Simulation summary

Compound	Symmetry	System	Method	Result
Au4Ag2Cd3	No. 12	-2.4% biaxial strain in the (010) plane, other dimensions held	r²SCAN+D3(BJ)	density of states within about 0.2 eV of the Fermi level 0.279 states/eV per atom; energy relative to the unstrained cell 19.88 meV/atom; mean in-plane stress, positive in tension -7.827 GPa
Sr2NiCuP2	No. 187	-	LAK	density of states within about 0.2 eV of the Fermi level 0.333 states/eV per atom
Mn2Pd3Ni	No. 12	-	DFT (r2SCAN)	density of states within about 0.2 eV of the Fermi level 0.590 states/eV per atom; spin polarisation near the Fermi level -51.08 %; largest spin moment on one atom 4.093 μB
AgCu2I4	No. 111	+2% biaxial strain in the (110) plane	PBEsol+D3(BJ)	density of states within about 0.2 eV of the Fermi level 0.850 states/eV per atom
V3Co2Ga3	P-62m	-	DFT (r2SCAN)	density of states within about 0.2 eV of the Fermi level 0.754 states/eV per atom
face-centered tetragonal indium metal	-	+2% uniaxial strain along [001]	HSE12	density of states within about 0.2 eV of the Fermi level 0.354 states/eV per atom; mean Fermi velocity 18.69 10⁵ m/s
Sc2AsTe	No. 166	+1% uniaxial strain along [11-20]	DFT (r2SCAN)	density of states within about 0.2 eV of the Fermi level 0.473 states/eV per atom; mean Fermi velocity 4.601 10⁵ m/s; energy relative to the unstrained cell 0.860 meV/atom; uniaxial stress, positive in tension 1.144 GPa
Hf4MnFe3	No. 123	at 4 GPa	DFT-PBEsol	density of states within about 0.2 eV of the Fermi level 0.602 states/eV per atom; largest spin moment on one atom 0.000 μB
La2W	No. 139	-	r²SCAN+SOC	density of states within about 0.2 eV of the Fermi level 1.167 states/eV per atom; mean Fermi velocity 3.081 10⁵ m/s
RbIrPO6	No. 149	-	DFT-PBEsol	density of states within about 0.2 eV of the Fermi level 0.530 states/eV per atom; spin polarisation near the Fermi level 22.31 %; largest spin moment on one atom 0.568 μB
YGa3	No. 221	-3% biaxial strain in the (001) plane	DFT-PBEsol	density of states within about 0.2 eV of the Fermi level 0.418 states/eV per atom; energy relative to the unstrained cell 20.26 meV/atom; mean in-plane stress, positive in tension -5.743 GPa
hexagonal titanium diboride	-	+1.12% shear strain between [1-100] and [11-20]	DFT (r2SCAN)	density of states within about 0.2 eV of the Fermi level 0.130 states/eV per atom; energy relative to the unstrained cell 1.024 meV/atom; shear stress 3.437 GPa
B4N3Sb	No. 38	on the lattice of B4N3As	hybrid DFT (HSE06)	density of states within about 0.2 eV of the Fermi level 0.067 states/eV per atom
HfVCr2N2	Amm2	-	DFT (LDA)	density of states within about 0.2 eV of the Fermi level 1.025 states/eV per atom; spin polarisation near the Fermi level 2.69 %; largest spin moment on one atom 0.243 μB
Cu2Ni3Sn2	No. 8	+3% shear strain between [100] and [010]	hybrid DFT (HSE06)	density of states within about 0.2 eV of the Fermi level 0.442 states/eV per atom; energy relative to the unstrained cell 0.815 meV/atom; shear stress 0.569 GPa
Cu2InGa4	No. 12	+3% biaxial strain in the (100) plane, other dimensions held	vdW-DF-cx	density of states within about 0.2 eV of the Fermi level 0.342 states/eV per atom
Sc4AsSe3	No. 65	+3% uniaxial strain along [010]	DFT (LDA)	density of states within about 0.2 eV of the Fermi level 0.519 states/eV per atom
Pd3SeS3Te2	P3m1	on the lattice of Pt3SeS3Te2	DFT (LDA)	density of states within about 0.2 eV of the Fermi level 0.475 states/eV per atom
Ta2Au3	I4/mmm	+1% uniaxial strain along [100]	DFT-PBEsol	density of states within about 0.2 eV of the Fermi level 0.594 states/eV per atom; energy relative to the unstrained cell 1.067 meV/atom; uniaxial stress, positive in tension 2.086 GPa
Mg2Al6N	No. 225	on the lattice of Mg2Sc6N	hybrid DFT (HSE06)	density of states within about 0.2 eV of the Fermi level 0.197 states/eV per atom; shear modulus (Hill average) 1.21 GPa; Young's modulus (Hill average) 3.43 GPa; elastic constant C11 7.16 GPa; elastic constant C12 6.18 GPa; elastic constant C44 2.20 GPa
Mo2ReS4Se2	No. 8	at 4 GPa	rev-vdW-DF2	density of states within about 0.2 eV of the Fermi level 0.510 states/eV per atom
SrCu2GeSb2	No. 164	+2% biaxial strain in the (0001) plane	TM	density of states within about 0.2 eV of the Fermi level 0.145 states/eV per atom
Ti2Pd3NiGe3	Amm2	+1.5% biaxial strain in the (001) plane	rev-vdW-DF2	density of states within about 0.2 eV of the Fermi level 0.991 states/eV per atom
W5Ag3	No. 35	-	DFT-PBEsol	density of states within about 0.2 eV of the Fermi level 0.590 states/eV per atom
MnAu2Ga	Fm-3m	on the lattice of MnRh2Ga	hybrid DFT (HSE06)	density of states within about 0.2 eV of the Fermi level 0.259 states/eV per atom; spin polarisation near the Fermi level -23.69 %; largest spin moment on one atom 4.116 μB
W3Ir	No. 223	-	DFT (r2SCAN)	density of states within about 0.2 eV of the Fermi level 0.879 states/eV per atom
Nb5Mn	No. 123	+2% uniaxial strain along [100], other dimensions held	optB88-vdW	density of states within about 0.2 eV of the Fermi level 1.000 states/eV per atom
GdCuSi	No. 194	-	mBEEF	density of states within about 0.2 eV of the Fermi level 0.339 states/eV per atom; spin polarisation near the Fermi level 60.23 %; largest spin moment on one atom 6.910 μB
CsCl-type lanthanum monoantimonide	No. 221	-	hybrid DFT (HSE06)	density of states within about 0.2 eV of the Fermi level 0.413 states/eV per atom; mean Fermi velocity 4.887 10⁵ m/s
Au6InSn	No. 65	-	DFT (r2SCAN)	density of states within about 0.2 eV of the Fermi level 0.346 states/eV per atom
titanium disulphide	No. 194	-	DFT (LDA)	density of states within about 0.2 eV of the Fermi level 0.388 states/eV per atom
WPt4Ag3	No. 139	on the lattice of WPt4Cu3	hybrid DFT (HSE06)	density of states within about 0.2 eV of the Fermi level 0.299 states/eV per atom